First-principles data

Task: estimate the the study of a defect (r²SCAN, against HSE06's band edges) result for interstitial H in CuHgBe2InTe5 in P21.
Answer: defect's formation energy in mid-gap, under the growth that favours it 1.75 eV

Q: What does the study of a defect (r²SCAN+rVV10, against HSE06's band edges) give for Li replacing Zn (LiZn) in monoclinic Zn3Se2S in Cc?
A: The defect's formation energy in mid-gap, under the growth that favours it is -0.12 eV.

Q: What does the study of a defect (r²SCAN, against HSE06's band edges, with one trapped carrier's self-interaction removed) give for Zn on In's site in BeIn2S4 in I-4?
A: The defect's formation energy in mid-gap, under the growth that favours it is 0.52 eV.

Q: What does the study of a defect (r²SCAN+rVV10, against HSE06's band edges) give for H at an interstitial site (H_i) in rhombohedral B6As in R-3m?
A: The defect's formation energy in mid-gap, under the growth that favours it is 1.84 eV.

Task: estimate the the study of a defect (r²SCAN, against HSE06's band edges) result for interstitial Au in SrAcAlTiO6 in F-43m.
Answer: defect's formation energy in mid-gap, under the growth that favours it 8.28 eV and mid-gap cost of interstitial Au from its element 8.28 eV

Q: What does the study of a defect (r²SCAN, against HSE06's band edges) give for interstitial H in Ag2CuSbS4 in I-42m?
A: The defect's formation energy in mid-gap, under the growth that favours it is 0.94 eV.

Q: What does the study of a defect (r²SCAN, against HSE06's band edges) give for Cd on In's site in Li5Ag4CuSc6In4O20 in C2/m?
A: The defect's formation energy in mid-gap, under the growth that favours it is -0.30 eV.

Q: What does the study of a defect (r²SCAN, against HSE06's band edges) give for H at an interstitial site (H_i) in chalcopyrite-type ZnSiP2?
A: The defect's formation energy in mid-gap, under the growth that favours it is 1.73 eV.

Task: estimate the the study of a defect (r²SCAN, against HSE06's band edges) result for Na at an interstitial site (Na_i) in wurtzite BeO.
Answer: defect's formation energy in mid-gap, under the growth that favours it 6.56 eV and mid-gap cost of interstitial Na from its element 6.56 eV

Q: What does the study of a defect (r²SCAN+rVV10, against HSE06's band edges) give for H at an interstitial site (H_i) in tetragonal Be3HgTe4 in P-4m2?
A: The defect's formation energy in mid-gap, under the growth that favours it is 1.54 eV.

Task: estimate the the study of a defect (r²SCAN+rVV10, against HSE06's band edges) result for H at an interstitial site (H_i) in monoclinic AlZnCuTe3 in Cm.
Answer: defect's formation energy in mid-gap, under the growth that favours it 1.14 eV

Task: estimate the the study of a defect (r²SCAN+rVV10, against HSE06's band edges, with one trapped carrier's self-interaction removed) result for Si on P's site in InAl2P3 in Cmc21.
Answer: defect's formation energy in mid-gap, under the growth that favours it 1.35 eV

Task: estimate the the study of a defect (r²SCAN+rVV10, against HSE06's band edges) result for H at an interstitial site (H_i) in cubic RhAsSe in P213.
Answer: defect's formation energy in mid-gap, under the growth that favours it 1.58 eV

Task: estimate the the study of a defect (r²SCAN, against HSE06's band edges) result for interstitial H in Ba5V3O12F in P63/m.
Answer: defect's formation energy in mid-gap, under the growth that favours it 0.76 eV

Q: What does the study of a defect (r²SCAN, against HSE06's band edges) give for interstitial H in SiO2 in Pm-3m?
A: The defect's formation energy in mid-gap, under the growth that favours it is 2.12 eV.

Task: estimate the the study of a defect (r²SCAN, against HSE06's band edges) result for interstitial Cl in Sc2GaAlO6 in P21/c.
Answer: defect's formation energy in mid-gap, under the growth that favours it 8.60 eV and mid-gap cost of interstitial Cl from its element 7.40 eV